Computed values

Crystal  Case  Method  Remark  E$_{ads}$ of the molecule (negative = bound) [eV]
amorphous HfO$_{2}$ with 6.7 OH/nm²  (cyclopentadienyl)trimethoxohafnium adsorbed on a full inhibitor layer of aniline (bound by aniline + OH* → C6H6N* + H2O; 4.2 per nm²), slab cell with a surface area of 1.19 nm²  r2SCAN+rVV10  not checked against measurements; one patch of a glass that a learned potential made  -0.73
amorphous SiO2 with 4.1 OH per nm²  trimethylgallium adsorbed on a full inhibitor layer of (dimethylamino)trimethylsilane (bound by SiMe3(NMe2) + H* → SiC3H9* + C2H7N; 2.8 per nm²), less one molecule per cell,, 1.45 nm² cell  r2SCAN+rVV10  not checked against measurements; one patch of a glass that a learned potential made; the slab has a lower form  -0.65
TiN (100), bare  tricarbonyl(cycloheptatriene)molybdenum adsorbed on a full inhibitor layer of pyridine (bound by pyridine → C5H4N* + ½ H2; 4.5 per nm²), less one molecule per cell,, slab cell with a surface area of 1.78 nm²  r2SCAN+rVV10  not checked against measurements; its electronic state is in doubt  -0.62
clean W(110) surface  HfCl4 adsorbed on a full inhibitor layer of (tert-butyl)(dimethylamino)dimethylsilane (bound by SiMe2(tBu)(NMe2) → SiC8H20N* + ½ H2; 2.0 per nm²), less one molecule per cell,, slab cell with a surface area of 1.48 nm²  r2SCAN+rVV10  not checked against measurements  -3.41
clean Ru(0001) surface  bis(cyclopentadienyl)nickel adsorbed on a full inhibitor layer of aniline (bound by aniline → C6H6N* + ½ H2; 1.9 per nm²), slab cell with a surface area of 1.57 nm²  r2SCAN+rVV10  not checked against measurements  -0.89